DFT results

PBEsol on r2SCAN geometries predicts that the recoil ejection of HfS4 from the surface of reconstructed bare m-HfO2 (001) doped with S on O sites (8.5 nm⁻²) (kick along the outward normal to the group HfS4 as a whole with ligands that it shared with its neighbours, which has 2 Hf-O and 7 S-Hf bonds to the surface and whose Hf lies 1.38 Å below the highest atom, 1.06 nm² cell at 0 K) (remark: not checked against measurements) has a rigid separation energy of neutral HfS4 from the surface (no atoms relaxed) of 20.18 eV.